We ran hybrid DFT (HSE06) on a strontium–strontium defect pair (Sr_Hf–Sr_Hf) in ferroelectric orthorhombic hafnia (lowest-energy configuration for each charge state) (remark: not checked against measurements) and found that its trap level Et − Ev (0/-1) is 0.93 eV, its ∂(ε(0/-1) − E_VBM)/∂P is 3 meV/GPa and its pressure dependence of the (0/-1) level depth below EC, d(EC − ET)/dP is 6 meV/GPa.
We ran hybrid DFT (HSE06) on B on O's site in cubic La2O3 [Ia-3] (remark: r2SCAN misplaces the host's 4f levels; a charge may not be stable; the host's gap may be too narrow) and found that its trap level Et − Ev (+2/+1) is 4.10 eV, its trap depth Ec − Et (+2/+1) is 0.84 eV, its trap level Et − Ev (+1/0) is 4.12 eV, its trap depth Ec − Et (+1/0) is 0.83 eV, its trap level Et − Ev (0/-1) is 4.19 eV and its trap depth Ec − Et (0/-1) is 0.75 eV.
When a lithium–fluorine defect pair (Li_Ga–F_i) in wurtzite gallium(III) nitride (M_tot = 1 μ_B at q = -2, M_tot = 0 μ_B at q = -3) is calculated with hybrid DFT (HSE06) (remark: the pair isn't bound at some charges), the trap level Et − Ev (-2/-3) is 2.37 eV and the trap depth Ec − Et (-2/-3) is 0.84 eV.
We ran HSE06 on r2SCAN geometries on interstitial Ni in amorphous GeO2 (ground-state site in each structural model, averaged over models) (remark: not checked against measurements; a learned potential made the glass) and found that its trap level Et − Ev (+2/0) is 3.22 eV.
When a beryllium–gallium defect pair (Be_Si–Ga_Si) in 4H-silicon carbide (lowest-energy configuration for each charge state) is calculated with DD-r2SCAN (remark: the spin is unsure; the pair may not be bound; not checked against measurements), the trap level Et − Ev (-1/-2) is 1.12 eV, the ∂(ε(-1/-2) − E_VBM)/∂P is 1 meV/GPa and the pressure dependence of the (-1/-2) level depth below EC, d(EC − ET)/dP is 2 meV/GPa.
We ran hybrid DFT (HSE06) on zirconium-site iridium (Ir_Zr) in m-zirconium dioxide (M_tot = 0 μ_B at q = -1, M_tot = 1 μ_B at q = -2) (remark: one charge is never the lowest (negative U)) and found that its trap level Et − Ev (-1/-2) is 4.50 eV and its trap depth Ec − Et (-1/-2) is 0.79 eV.
We ran hybrid DFT (HSE06) on a hafnium–oxygen defect pair (Hf_Si–O_i) in α-quartz silicon dioxide [No. 154] (lowest-energy configuration for each charge state) (remark: not checked against measurements) and found that its trap level Et − Ev (-1/-2) is 4.22 eV.
In the lab, GaP (F-43m) shows a defect level above the valence band of 1.55 eV (for Ni, double acceptor (-/=)). We ran DFT (r2SCAN) on gallium-site nickel (Ni_Ga) in zinc-blende gallium(III) phosphide [No. 216] (lowest-energy configuration for each charge state) (remark: not checked against measurements) and found that its trap level Et − Ev (-1/-2) is 1.32 eV, its ∂(ε(-1/-2) − E_VBM)/∂P is -7 meV/GPa and its pressure dependence of the (-1/-2) level depth below EC, d(EC − ET)/dP is -12 meV/GPa.